Computed values

Within r²SCAN, V_{O}^0 in kappa-Zr9Mo4O3 (in the oxygen-rich limit) is found to have an unrelaxed E_form of 6.36 eV and a variation of the total magnetic moment of 0.0 μB.